First-principles data

- otherwise bare Si(001)-(2×1), reaction I* + H* → HI(g) (recombinative desorption) at neighbouring atoms of two dimers in one row (Ge-I and Ge-H), surface supercell of 2.36 nm²: RPBE//r2SCAN+rVV10 (remark: not checked against measurements; a state with two lone dangling bonds may have a lower, spin-polarized form) ΔE_rxn (separated products) 1.28 eV
- reaction Ru(tmm)(CO)3(g) + 4 HCOOH(g) → Ru(s) + 11 CO(g) + 7 H2(g), tmm: trimethylenemethane: optB88-vdW//rev-vdW-DF2 (remark: this method missed its lab check, putting depositions too far uphill) ΔEel for the reaction 11.39 eV, Gibbs free energy change at 200 °C for gaseous reactants and products each at 1 bar 0.83 eV, Gibbs free energy change at 300 °C for gaseous reactants and products each at 1 bar -0.97 eV, Gibbs free energy change at 400 °C for gaseous reactants and products each at 1 bar -2.77 eV
- HfZrO4 [Pc], Cu on Hf's site, net spin 4 μB at charge +1 and 3 μB at charge 0: HISS (remark: one charge is never the lowest (negative U); the same atoms are lower as another defect; the spin is unsure; such values missed their lab check) FWHM at 0 K of the luminescence from electron capture by a centre of charge +1 0.48 eV
- one additional Na atom in an amorphous SiOₓ network with x = 1.75, q = +1, midgap Fermi level, mean over the most stable site in each supercell: HSE06 on r2SCAN geometries (remark: not checked against measurements; the glass is a bond-switching model) solution energy referenced to the isolated Na atom -2.03 eV